scandium bismuth aluminum oxide (ScBiAl2O6) (space group No. 146), -1.6% [0001] uniaxial strain / DFT (PBE) (remark: without LO-TO splitting) / maximum zone-center phonon frequency (no LO-TO splitting) 700 cm⁻¹